Crystal	Symmetry	Theory	Remark	Surface energy γ [J/m^2]
(213)-oriented tetragonal PdOsNb₆ surface	#139	DFT (r2SCAN)	-	2.55
(230)-oriented wurtz-stannite CdAg₂SiS₄ surface	-	DFT (r2SCAN)	perhaps lowered by a distortion	0.29